Calculations on EuThGe2O7 (C2, monoclinic) with r2SCAN meta-GGA yield a spin polarisation at Fermi level of 99 %.